* Ba<sub>2</sub>Mg<sub>2</sub>As<sub>2</sub>O in No. 139: GGA-PBEsol mass density 5.003 g/cm3, average distance from each atom to its closest neighbor 2.551 Å, lattice parameter a 4.407 Å, lattice constant c 16.72 Å, Mg-site bond length averaged over the 2 nearest neighbours 2.203 Å
* Sc<sub>2</sub>ZrAlN in No. 123: r²SCAN mass density 4.294 g/cm3, average distance from each atom to its closest neighbor 2.382 Å, lattice parameter a 4.382 Å, lattice constant c 4.474 Å, Zr-site bond length averaged over the 2 nearest neighbours 2.237 Å